Simulation summary

According to DFT (r2SCAN), the (110) surface plane of chalcopyrite Ga$_{2}$SbAs (remark: on (110), C next to Ga, H to Sb) has a barrier to splitting gaseous CH4 in r2SCAN of 1.786 eV, a barrier to splitting adsorbed CH4 in r2SCAN of 1.87 eV, a transition-state energy for splitting CH4 in r2SCAN of 1.79 eV and an energy of CH4's fragments side by side in r2SCAN of 0.53 eV. At the DFT (r2SCAN) level, the (010) surface plane of Cu$_{2}$ZnGeTe$_{3}$S (space group Cm) (remark: on the ZnGeTeS side of (010), C next to Zn, H to Te and Zn) shows a barrier to splitting gaseous CH4 in r2SCAN of 1.862 eV, a barrier to splitting adsorbed CH4 in r2SCAN of 1.96 eV and a transition-state energy for splitting CH4 in r2SCAN of 1.86 eV. At the DFT (r2SCAN) level, the (211) surface plane of cubic Nb$_{3}$Sn (remark: on (211), next to Nb) shows a barrier to splitting gaseous CH4 in r2SCAN of 0.181 eV, a barrier to splitting adsorbed CH4 in r2SCAN of 0.48 eV, a transition-state energy for splitting CH4 in r2SCAN of 0.18 eV and an energy of CH4's fragments side by side in r2SCAN of -1.03 eV. According to DFT (r2SCAN), the (010) surface plane of La$_{3}$Ni$_{3}$Ga (space group Cmcm) (remark: on (010), C next to La, H to La and Ni) has a barrier to splitting gaseous CH4 in r2SCAN of 0.658 eV, an energy of CH4's fragments side by side in r2SCAN of -0.65 eV and a transition-state energy for splitting CH4 in r2SCAN of 0.66 eV. At the DFT (r2SCAN) level, the (10$\bar{1}$2) surface plane of LiBaP (space group P6$_{3}$/mmc) (remark: on (10−12), C next to Ba and Li, H to Ba, Li and P) shows a barrier to splitting gaseous CH4 in r2SCAN of 0.837 eV, a barrier to splitting adsorbed CH4 in r2SCAN of 0.99 eV and a transition-state energy for splitting CH4 in r2SCAN of 0.84 eV. According to DFT (r2SCAN), the (0001) surface plane of Hf$_{2}$GeC (space group P6$_{3}$/mmc) (remark: on the Hf side of (0001), next to Hf) has a barrier to splitting gaseous CH4 in r2SCAN of 0.305 eV, a transition-state energy for splitting CH4 in r2SCAN of 0.31 eV and an energy of CH4's fragments side by side in r2SCAN of -2.47 eV. At the DFT (r2SCAN) level, the (102) surface plane of In$_{2}$GeS (space group I$\bar{4}$2d) (remark: on (102), C next to In, H to Ge) shows a barrier to splitting gaseous CH4 in r2SCAN of 1.802 eV, a barrier to splitting adsorbed CH4 in r2SCAN of 1.92 eV, a transition-state energy for splitting CH4 in r2SCAN of 1.80 eV and an energy of CH4's fragments side by side in r2SCAN of 0.49 eV. At the DFT (r2SCAN) level, the (10$\bar{1}$) surface plane of Li$_{4}$CrTiO$_{6}$ (space group C2) (remark: on (10−1), C next to Cr, H to Cr and O) shows a barrier to splitting gaseous CH4 in r2SCAN of 1.31 eV, a barrier to splitting adsorbed CH4 in r2SCAN of 1.40 eV and a transition-state energy for splitting CH4 in r2SCAN of 1.31 eV.